formula  system  method  remark  result
InAlP2 (P-4m2) with S on 3.12% of the P sites (6.8×10²⁰ cm⁻³)  ordered alloy, periodic array of neutral dopants, at the undoped r2SCAN lattice, no spin-orbit coupling  HSE06 on r²SCAN geometries  this method missed its lab check  optical effective mass of the undoped host in the rigid-band approximation at the same electron concentration 0.430 m_e; bare plasma frequency ωp of the pristine host under rigid-band n-type doping to the same carrier density 1.48 eV
p(2×2)-O/Ir(111) (0.25 ML, fcc hollow)  surface O atom (bonded to 3 Ir, and to Mo of the adsorbate; 0.1 Å below the adsorbate-free surface's top heavy atom) beside intact adsorbed MoOCl4, surface concentration Γ = 0.98 nm⁻²  r²SCAN ΔSCF on r²SCAN+rVV10 geometries  its lab check passed, but had no case like this; at best metastable, as a reacted form is lower  binding energy of the O 1s photoemission line (zero at the Fermi level, calibrated using one measured line) 531.03 eV